Simulation summary

Formula & System & Theory & Remark & Result \\
\hline
α-cristobalite SiO$_{2}$(101) slab with single (Q3) silanols at a coverage of 4.9 nm⁻² & surface O atom (bonded to H and Si, and to Ta of the adsorbate; donating an H bond to O; level with the adsorbate-free surface's top heavy atom) beside the adsorbed product of the step Ta-O-H* + Hf(NMe2)4 → Ta-O-Hf(NMe2)3* + HNMe2 (earlier: TaCl5 binds at O-H and loses Cl as HCl, then H2O replaces the grafted group's Cl with OH, releasing HCl (four times)), areal coverage of 0.61 per square nanometer & r2SCAN on r2SCAN+rVV10 geometries & the product may have lower forms & atoms-in-molecules (AIM) charge on O in the ground state -1.51 e; O Bader charge (core-hole state, incl. hole charge) -0.90 e \\
monoclinic HfO$_{2}$ & substitutional gold on the hafnium site, charge +1, atom: O with 3 Hf at 2.06 to 2.12 Å, 2.8 Å from the defect & DFT (r2SCAN) & - & QTAIM atomic charge of O in the ground state -1.29 e; shift in the QTAIM atomic charge of O from its value in the defect-free crystal 0.06 e \\